Computed values

DFT (r2SCAN) predicts that K_B in zinc-blende BP has a shortest K–P bond length, q = 0 of 2.36 Å and a Δr(K) from the lattice site, q = 0 of 0.89 Å.